isolated system of one neutral boron atom and one neutral silver atom, lowest electronic state found
functional: scalar-relativistic r2SCAN
HOMO eigenvalue at an interatomic distance of 0.9 Å: -4.34 eV
HOMO eigenvalue at an interatomic distance of 1 Å: -4.44 eV
HOMO eigenvalue at an interatomic distance of 1.1 Å: -4.54 eV
HOMO eigenvalue at an interatomic distance of 1.2 Å: -4.63 eV
HOMO eigenvalue at an interatomic distance of 1.3 Å: -4.71 eV
HOMO eigenvalue at an interatomic distance of 1.4 Å: -4.78 eV